Computed values

| Formula | Symmetry | Case | Theory | Remark | Result | measured |
|---|---|---|---|---|---|---|
| CdAl₂Se₄ | Cccm, no. 66 | - | DFT-r2SCAN | without LO-TO splitting | highest zone-center phonon frequency 425 cm-1 | - |
| Mo2RuIr5Al4 | I4/mmm | +1.6% uniaxial strain along [100] | BEEF-vdW | - | density of states within about 0.4 eV of the Fermi level 0.327 states/eV per atom | - |
| AlB2-type TaB₂ | - | uniaxial strain ∥ [112̄0]: -3% | DFT-HSE06 | - | computed band gap 0.00 eV | unstrained TaB2 (P6/mmm): band gap 0 eV (metallic, no gap) |
| MgInGa₄Se₈ | F4̄3m, no. 216 | - | MS-PBEl | - | formation energy -0.49 eV/atom | - |
| InGaAl₂N₄ | P4̄2m, no. 111 | (110) plane strained biaxially by +1.6% | PET-OMat-S (machine-learned potential) | - | mean lattice thermal conductivity at 300 K 66.72 W/(m K); lattice thermal conductivity across the c axis at 300 K 72.16 W/(m K); lattice thermal conductivity along the c axis at 300 K 55.85 W/(m K); mean lattice thermal conductivity at 300 K with a single isotope of each element 67.86 W/(m K) | - |
| K₂AlTlTe₄ | I4̄2m, no. 121 | - | DFT (LDA) | - | volume 31.3 Å³/atom | - |
| Ti₃Al₂ | R3̄m, no. 166 | - | DFT-HSE06 | doubtful | computed band gap 0.00 eV | - |
| B20 MnGe | - | - | DFT-HSE06 | doubtful | volume 16.7 Å³/atom | - |